Simulation summary

Compound	Symmetry	Case	Theory	Remark	Result
Cs3NbSeTe3	R3m, No. 160	-	r2SCAN+D3(BJ)	-	relative permittivity ε_r (electronic contribution, averaged over directions) 4.147; orientationally averaged refractive index in the long-wavelength limit 2.037
CuInSnS4	I-4, No. 82	-	PBEsol	doubtful	relative permittivity ε_r (electronic contribution, averaged over directions) 8.840; average lattice thermal conductivity at 300 K 5.709 W m⁻¹ K⁻¹; κ_L (⊥ c, 300 K) 4.924 W m⁻¹ K⁻¹; lattice thermal conductivity in the c direction at 300 K 7.280 W m⁻¹ K⁻¹; isotropic average of the lattice thermal conductivity tensor at 300 K in the absence of isotopic disorder 5.785 W m⁻¹ K⁻¹; orientationally averaged refractive index in the long-wavelength limit 2.973
K2Pb2S3	C2/m, No. 12	-	PBEsol	-	relative permittivity ε_r (electronic contribution, averaged over directions) 6.265; orientationally averaged refractive index in the long-wavelength limit 2.503
RbK5P2	P3m1, No. 156	-	AK13	-	relative permittivity ε_r (electronic contribution, averaged over directions) 3.865; orientationally averaged refractive index in the long-wavelength limit 1.966
K3H3Br2ClI3	P1, No. 1	-	r2SCAN	-	relative permittivity ε_r (electronic contribution, averaged over directions) 2.520; orientationally averaged refractive index in the long-wavelength limit 1.588
RbIO3	R3m, No. 160	on the lattice of CsIO3	AM05	-	relative permittivity ε_r (electronic contribution, averaged over directions) 3.116; orientationally averaged refractive index in the long-wavelength limit 1.765; birefringence (n_e − n_o) -0.129
CsAu2Cl2I	P21/m, No. 11	-	PBEsol	doubtful	relative permittivity ε_r (electronic contribution, averaged over directions) 5.200; orientationally averaged refractive index in the long-wavelength limit 2.280
ilmenite-type MgSnO3	R-3, No. 148	-	r2SCAN+D3(BJ)	-	relative permittivity ε_r (electronic contribution, averaged over directions) 3.565; orientationally averaged refractive index in the long-wavelength limit 1.888; birefringence (n_e − n_o) -0.089
BaSrMo2O8	I-4m2, No. 119	-	LDA+U	-	relative permittivity ε_r (electronic contribution, averaged over directions) 3.308; orientationally averaged refractive index in the long-wavelength limit 1.819; birefringence (n_e − n_o) 0.119
Al5P2As3	C2, No. 5	-	PBEsol	-	relative permittivity ε_r (electronic contribution, averaged over directions) 9.028; orientationally averaged refractive index in the long-wavelength limit 3.005
Cs2RbWO3F3	R3, No. 146	-	PBEsol	doubtful: the cells may differ in a second way, such as a distortion that only some of them made, so their differences needn't come from the stated change	relative permittivity ε_r (electronic contribution, averaged over directions) 2.728
Bi6WO12	R-3, No. 148	-	r2SCAN+D3(BJ)	-	relative permittivity ε_r (electronic contribution, averaged over directions) 6.026; orientationally averaged refractive index in the long-wavelength limit 2.455; birefringence (n_e − n_o) 0.010
NbBiO5	P4/n, No. 85	-	PBEsol	doubtful	relative permittivity ε_r (electronic contribution, averaged over directions) 7.604; orientationally averaged refractive index in the long-wavelength limit 2.757
InGaSTe	Pm, No. 6	+1% biaxial strain in the (001) plane	PBEsol	doubtful	relative permittivity ε_r (electronic contribution, averaged over directions) 13.84; orientationally averaged refractive index in the long-wavelength limit 3.720
Cs2O8IBr	I-4m2, No. 119	-	HLE16	-	relative permittivity ε_r (electronic contribution, averaged over directions) 2.170; orientationally averaged refractive index in the long-wavelength limit 1.473; birefringence (n_e − n_o) -0.011
LuAlNb2O8	Cm, No. 8	-	r2SCAN+D3(BJ)	-	relative permittivity ε_r (electronic contribution, averaged over directions) 4.027; orientationally averaged refractive index in the long-wavelength limit 2.007